DFT results

Formula & Symmetry & System & Method & Remark & Result \\
\hline
an O vacancy with added 2 H near the interface of amorphous Al2O3 on amorphous InGaZn4O7 & - & 1.9 Å into the amorphous Al2O3 from interface 1 & hybrid DFT (HSE06) & one site in one model; a lower structure may be missing; the passivant doesn't stay bonded at the defect; its depth differs with its charge; not checked against measurements & binding energy, positive = bound, referenced to 2 separate H interstitial atoms 4.5 Å into the amorphous Al$_{2}$O$_{3}$, at E$_{F}$ = E$_{V}$(a-InGaZn$_{4}$O$_{7}$) -1.61 eV; E$_{bind}$ (>0 if bound) with respect to 2 separate H_i at 4.5 Å inside a-Al$_{2}$O$_{3}$, E$_{F}$ at the a-InGaZn$_{4}$O$_{7}$ mid-gap -1.61 eV \\
cubic SrTiO$_{3}$ & Pm$\bar{3}$m & Al interstitial defect & r2SCAN with HSE06 band edges + a hydrogenic model with r2SCAN's band mass & a lower state may be missing; the host's gap is unsure & transition level ε(3+/2+) measured from the VBM 3.32 eV; transition level ε(3+/2+) measured down from the CBM 0.01 eV; transition level ε(2+/+) measured from the VBM 3.33 eV; transition level ε(2+/+) measured down from the CBM 0.00 eV; transition level ε(+/0) measured from the VBM 3.33 eV; transition level ε(+/0) measured down from the CBM 0.00 eV \\
amorphous gallium-zinc oxide (1:1 Ga:Zn) & - & hydroxyl's H at interstitial H (charge +1) & DFT (r2SCAN) & such values missed their lab check, which had only other elements; a learned potential made the glass; some sites include a lasting rearrangement of the glass & avg. absolute ²H QCC (C_Q, 7 sites) 0.213 MHz; minimum magnitude of the ²H quadrupolar coupling constant C_Q over 7 sites 0.122 MHz; maximum magnitude of the ²H quadrupolar coupling constant C_Q over 7 sites 0.287 MHz; standard deviation (1σ) of the magnitude of the ²H quadrupolar coupling constant C_Q over 7 sites 0.066 MHz \\
reaction Si(CH3)(N(CH3)2)* → SiN(CH3)2* + CH3* on Mo(110) & - & - & harmonic transition-state theory on RPBE//rev-vdW-DF2 & - & log10 of the forward rate constant in s⁻¹ at 200 °C 5.2; log10 of the forward rate constant in s⁻¹ at 300 °C 6.6; log10 of the forward rate constant in s⁻¹ at 400 °C 7.7; log10 of the reverse rate constant in s⁻¹ at 300 °C, per site at unit coverages 1.7 \\
non-crystalline HfO$_{2}$ with 6.7 F atoms per square nanometre & - & ligand transfer F* + In(CH3)3 → CH3* + InF(CH3)2, which hands CH3 to a top Hf atom (originally bonded to 5 F and 1 O), surface area of 1.19 nm² per cell & RPBE//r2SCAN+rVV10 & not checked against measurements; one patch of a glass that a learned potential made; the ligand ends on another atom; the surface is metastable, as it has a lower form & ΔE$_{rxn}$ (separated reactants → separated products) 1.35 eV; desorption energy of the product molecule 0.69 eV \\
C interstitial at SiO$_{2}$/4H-SiC interfaces on the two polar faces & - & 2.4 Å into the 4H-SiC from interface 2, the C face, (000-1), of 4H-SiC against SiO2, bonded to 2 C at charge +2, bonded to 2 C + 2 Si at charge -2, Fermi level at the VBM of 4H-SiC, against graphite & hybrid DFT (HSE06) & one site in one model; not checked against measurements & formation energy, charge state +2 0.83 eV; formation energy, charge state +1 1.95 eV; formation energy, charge state 0 3.30 eV; formation energy, charge state -1 6.13 eV; formation energy, charge state -2 9.40 eV \\
reactant complex of the gas-phase protolysis MoH2Cp2 + HCl → MoH2CpCl + CpH & - & multiplicity = 1 & ωB97X-D3(BJ) & - & molybdenum–carbon distance for the bond that the reaction cleaves 2.23 Å; Mayer bond order (MBO) of the Mo–C bond cleaved during the reaction 2.45; hydrogen–chlorine distance for the bond that the reaction cleaves 1.32 Å; Mayer bond order (MBO) of the H–Cl bond cleaved during the reaction 0.88; separation of the molybdenum and chlorine atoms between which the reaction forms a bond 3.91 Å; Mo–Cl Mayer BO (bond made in the reaction) 0.04 \\
single Mg atom on a freestanding h-BN sheet, one layer thick, with one N atom removed & - & - & rev-vdW-DF2 on r2SCAN+rVV10 geometries & not checked against measurements & activation energy for passing through the sheet from above, starting from the landing site 3.40 eV; through-layer migration barrier for an atom landing on the lower face, relative to its landing site 3.40 eV \\
gaseous WClBr4⁻ & - & triplet, anion of: tetrabromochlorotungsten & ωB97X-D3(BJ) & - & interatomic distance d(W-Cl) 2.275 Å; shortest W–Br bond length (central atom to ligand) 2.422 Å; longest W–Br distance from the central atom to a ligand 2.527 Å; smallest Br–W–Br bond angle 90 deg; maximum Br-W-Br angle 180 deg; min ∠Br-W-Cl 90 deg \\
2×1-reconstructed Si(100) with both atoms of each dimer terminated by one H apiece & - & bis(cyclopentadienyl)dimethylhafnium adsorbed, 1.18 nm² surface unit cell, gas-phase pressure of 10 Pa & transition-state theory on ωB97M-V//r2SCAN+rVV10 & not checked against measurements & lg θ$_{eq}$ for molecular adsorption at 250 °C, with no reactions considered -7.8 \\
dried amorphous SiO$_{2}$ surface exposing strained Si sites (free OH density 1.4 nm⁻²) & - & reaction Ru(tmm)(CO)3 → Ru(tmm)(CO)2* + CO (Ru(tmm)(CO)3 = tricarbonyl(trimethylenemethane)ruthenium) at a full inhibitor layer of aniline (bound by aniline → C6H6N* + H*; 1.4 per nm²), 1.45 nm² surface unit cell, gas-phase pressure of 10 Pa & transition-state theory on r2SCAN+rVV10 & not checked against measurements; an unconfirmed saddle; one patch of a glass that a learned potential made; the slab has a lower form; with estimated vibrations & log10 of the attempt frequency for reaction from the adsorbed state in s⁻¹ at 250 °C 12.6; decadic logarithm of the rate coefficient in s⁻¹ for reaction out of the adsorbed state at 250 °C -4.4 \\
a single Ru adatom on one layer of pseudomorphic Pd on W(110) & - & - & transition-state theory on PBEsol with r2SCAN+rVV10's prefactor & not checked against measurements; the added element's arrangement is assumed & per-path rate constant for hopping in the lowest-barrier direction at 25 °C 3500 s⁻¹; per-path rate constant for hopping in the lowest-barrier direction at 100 °C 210000 s⁻¹; per-path rate constant for hopping in the lowest-barrier direction at 250 °C 2.2e+07 s⁻¹; per-path rate constant for hopping in the lowest-barrier direction at 400 °C 2.9e+08 s⁻¹ \\